Simulation summary

r2SCAN run on BePb3S4 (No. 121) finished: volume = 29 Å³ per atom
PET-OMat-S (machine-learned potential) run on TiTaGe (No. 139) finished: volume = 17 Å³ per atom
r2SCAN run on Nb8Pd (I4/mmm) finished: volume = 18 Å³ per atom
PET-MAD-S 1.6 (machine-learned potential) run on ZnTiF6 (No. 225), under biaxial strain of -3% in the (001) plane finished: volume = 14 Å³ per atom
PBEsol run on ordered Cu2ZrSe1.5S1.5 (No. 8) finished: volume = 19 Å³ per atom
PET-OMAD-S (machine-learned potential) run on Cs3TaO2S2 (No. 44), under an applied pressure of 0.5 GPa finished: volume = 32 Å³ per atom
PET-MAD-S 1.6 (machine-learned potential) run on ordered Sn0.5Ge0.5S0.5Se0.5 (No. 59), under an applied pressure of 1 GPa (remark: doubtful: it relaxed to a cell whose proportions differ from the given one's by over 8%) finished: volume = 24 Å³ per atom
rev-vdW-DF2 run on ZrPt3S3Se5 (No. 6) finished: volume = 22 Å³ per atom
HSE06 run on MoGeO2 (No. 166), uniaxially strained by -3% along [11-20] finished: volume = 11 Å³ per atom
SevenNet-l3i5 (machine-learned potential) run on TaAlCu4 (No. 216) finished: volume = 13 Å³ per atom
LDA run on GaAl3N3As (No. 156) finished: volume = 13 Å³ per atom
OFR2 run on BaAuIn2Ge (No. 107) finished: volume = 25 Å³ per atom
PBEsol run on Cs3Ag2Cl2Br3 (I4/mmm), +1% uniaxial strain along [110] finished: volume = 36 Å³ per atom
r2SCAN run on Sr2AsI (No. 166) finished: volume = 36 Å³ per atom
vdW-DF-C09 run on PtAu2Al (No. 119) finished: volume = 16 Å³ per atom
PBEsol run on ordered In0.25Al0.75P0.5As0.5 (No. 160), under an applied pressure of 2 GPa finished: volume = 22 Å³ per atom